First-principles data

formula; space group; functional; formation energy [eV/atom]
beta-Ta; P42/mnm; DFT-r2SCAN; -0.01
orthorhombic CsHg2AlS4; I222; r2SCAN+rVV10; -0.87
monoclinic Ca4Se3Cl2; C2/m; r2SCAN+rVV10; -2.44
trigonal LiCaVF6; P312; r2SCAN+U; -3.56